Computed values

ZnIn2TeSe3 [P1, #1], N_Se center, at (0.39, 0.92, 0.26), Wyckoff 1a by r²SCAN+rVV10 with HSE06 band edges (remark: further charges may be stable) → number of unpaired electrons in the 0 charge state 1, number of unpaired electrons in the -1 charge state 0.00